DFT results

Compound  Symmetry  Case  Method  Remark  Result
yttrium hafnium nitride (YHf$_{2}$N$_{3}$)  P$\bar{3}$m1  (10$\bar{1}$3) surface  r2SCAN  -  work function Φ 2.5 eV
BaNdFeO4  Pnma  -  r2SCAN+U  4f moments left out  maximum local magnetic moment 3.74 Bohr magnetons; volume magnetization μ$_{0M}$ 0.00 T; energy gain of the FM state over the most stable alternative spin configuration -69 meV per magnetic atom
lead titanium oxide (PbTiO$_{4}$)  P2$_{1}$/c  (10$\bar{1}$) surface  r2SCAN+rVV10  about 1.2 eV more on a face of like energy  semilocal EA 6.12 eV; semilocal ionization energy 7.50 eV
lanthanum iron boride (LaFeB$_{4}$)  Pbam  -  r2SCAN  -  average volume per atom 11 Å³/atom
MgCd4Be3Te8  P-4  -  r2SCAN+rVV10  -  magnetic moment 0.0 μ_B/atom
ScZr$_{2}$TlC$_{2}$S$_{2}$(0001)  R$\bar{3}$m  -  r2SCAN  -  work function Φ 3.6 eV
magnesium indium sulfide(310)  Fd$\bar{3}$m  -  r2SCAN+rVV10  -  surface energy 0.7 J/m2
strontium bismuth vanadium oxide (Sr$_{2}$BiVO$_{6}$)  Cmc2$_{1}$  -  r2SCAN  -  average volume per atom 17 Å³/atom
KLiS  P4/nmm  -  HSEsol  -  theoretical bandgap energy 4.2 eV
SrIr8O20  P-421m  -  r2SCAN  -  mass density 8.94 g/cm3; decomposition energy (negative if stable) 59 meV atom⁻¹; cohesive energy per atom 4.96 eV/atom
Hf-Sn compound Hf$_{2}$Sn  P6$_{3}$/mmc  -  r2SCAN  -  mass density 12.35 g/cm3; decomposition energy (negative if stable) 65 meV atom⁻¹; cohesive energy per atom 5.65 eV/atom; electronic density of states at the Fermi level N(E$_{F}$) 0.30 per eV per atom
calcium magnesium selenide (Ca$_{3}$MgSe$_{4}$)  Cmmm  -  r2SCAN+rVV10  -  mass density 3.91 g/cm3; decomposition energy (negative if stable) 27 meV atom⁻¹; cohesive energy per atom 4.50 eV/atom
LaCo2Ge2  I4/mmm  -  PBEsol  -  K$_{0}$ 125 GPa
Ta7Nb6Te26  Ama2  (100) surface  r2SCAN+rVV10  -  surface energy 0.1 J/m2
zinc scandium telluride (Zn$_{4}$ScTe$_{6}$)  C2/m  -  r2SCAN+rVV10  -  magnetic moment 0.0 μ_B/atom
tantalum tungsten telluride (TaWTe)  P4/nmm  (001) surface  r2SCAN+rVV10  -  surface energy 0.3 J/m2
ruthenium boride (Ru$_{14}$B$_{9}$)  P6$_{3}$/mmc  -  r2SCAN  -  K$_{0}$ 319 GPa
Ga13Al14Ge2As27  R3  -  r2SCANh  -  formation enthalpy -0.5 eV/atom
RbKNa$_{2}$Bi$_{2}$Si$_{2}$O$_{7}$(CO$_{3}$)$_{2}$  P1  -  r2SCAN+rVV10  -  mass density 4.76 g/cm3; decomposition energy (negative if stable) 39 meV atom⁻¹; cohesive energy per atom 5.17 eV/atom
Ba21OSe6S8F12  P31m  (2-1-14) surface  RPBE  -  RPBE-calculated hydrogen adsorption energy ΔE_H* 0.10 eV
aluminum rhodium oxide (Al$_{5}$Rh$_{3}$O$_{12}$)  R3  -  r2SCAN  -  magnetic moment 0.0 μ_B/atom
PtSiS  Pbca  -  r2SCAN+rVV10  -  mass density 8.58 g/cm3; decomposition energy (negative if stable) 9 meV atom⁻¹; cohesive energy per atom 5.50 eV/atom
ScPt4Zn3  P4/mmm  -  r2SCAN  -  average volume per atom 15 Å³/atom
Ir-Ga compound Ir$_{15}$Ga$_{16}$  Cmmm  -  r2SCAN  -  average volume per atom 14 Å³/atom
Sr9Bi3Ir8O36  R3  -  r2SCAN  -  maximum local magnetic moment 1.01 Bohr magnetons; volume magnetization μ$_{0M}$ 0.00 T
Na$_{2}$NbSbO$_{6}$  P2$_{1}$/c  -  r2SCAN  -  mass density 5.13 g/cm3; decomposition energy (negative if stable) 11 meV atom⁻¹; cohesive energy per atom 5.07 eV/atom
Sc-Mg-Cu compound Sc$_{3}$MgCu$_{4}$  Im$\bar{3}$m  (211) surface  r2SCAN  -  work function Φ 3.2 eV
(CH$_{4}$)$_{8}$(CS$_{2}$)  C2  -  r2SCAN+rVV10  -  average volume per atom 10 Å³/atom
ε-Ti2N  P42/mnm  (101) surface  r2SCAN  -  work function Φ 3.0 eV
niobium palladium telluride (Nb$_{3}$Pd$_{7}$Te$_{2}$)  P$\bar{4}$m2  -  r2SCAN  -  average volume per atom 19 Å³/atom
Ba$_{3}$NiScGeO$_{4}$(001)  P4/nmm  treated as non-magnetic  r2SCAN+rVV10  -  work function Φ 1.2 eV
hafnium niobium oxide (HfNb$_{2}$O$_{6}$)  P4$_{2}$/mnm  (110) surface  r2SCAN  -  surface energy 0.9 J/m2